Computed values

| compound | space group | method | threshold energy for direct absorption of 1 per micrometer [eV] | theoretical energy difference ΔE (absorption onset minus band gap) [eV] | threshold energy for direct absorption of 10 per micrometer [eV] | 589 nm absorption coefficient due to k-conserving transitions [per μm] | theoretical maximum power conversion efficiency of a 0.5 μm thick solar cell from direct absorption [%] |
|---|---|---|---|---|---|---|---|
| CdGeI4 | C2/m | r²SCAN+rVV10 shifted to the HSE06 gap | 2.93 | 0.25 | 3.29 | 0.00 | 4.8 |
| UH₂I₂Cl₂ | C2/m, no. 12 | r²SCAN+rVV10 shifted to the HSE06 gap | 3.23 | 0.23 | 3.70 | 0.00 | 2.2 |